Calculated properties

Task: estimate the PBE+D3(BJ) result for tetragonal CuSnO₂ (space group P4mm) (-3% uniaxial deformation along [100]) (remark: doubtful).
Answer: E_strained − E_unstrained 5.811 meV atom⁻¹

Q: What does r2SCAN+rVV10 give for tetragonal BaSrHf₂O₆ (space group P4/mmm) ((001) biaxial strain, ε = +1.5%)?
A: The E_strained − E_unstrained is 7.496 meV atom⁻¹ and the mean in-plane normal stress in the tension-positive convention is 5.782 GPa.

Task: estimate the CHGNet 0.3.0 (machine-learned potential) result for trigonal Mn₃Co₆Ga₂Sn (space group P-3m1) (-1.2% uniaxial deformation along [0001]).
Answer: E_strained − E_unstrained 0.716 meV atom⁻¹ and applied uniaxial stress (σ > 0 for tension) -1.628 GPa

Q: What does vdW-DF2 give for BaNiS2 (space group P4/nmm) (-1% uniaxial strain along [110])?
A: The E_strained − E_unstrained is 1.099 meV atom⁻¹ and the applied uniaxial stress (σ > 0 for tension) is -1.251 GPa.